Computed values

Within transition-state theory on rev-vdW-DF2//r2SCAN+rVV10, the reaction C4H11O3Si* + H* → Si(nBu)(OH)3 at a full inhibitor layer of butyltrihydroxysilane (bound by Si(nBu)(OH)3 + H* → SiC4H11O2* + H2O; 2.8 per nm²) on amorphous SiO2 with 4.1 OH per nm² (1.45 nm² cell) (remark: r2SCAN+rVV10 missed its lab check on layers' densities and losses; a higher saddle may lie on the way; one patch of a glass that a learned potential made; the saddle covers only part of the step; the slab has a lower form) is found to have a lg(r_net / s⁻¹) per site, competing pathways excluded, T = 150 °C of -10.7, a lg(r_net / s⁻¹) per site, competing pathways excluded, T = 250 °C of -4.7, a lg(r_net / s⁻¹) per site, competing pathways excluded, T = 350 °C of -0.6 and a lg(r_net / s⁻¹) per site, competing pathways excluded, T = 450 °C of 2.1.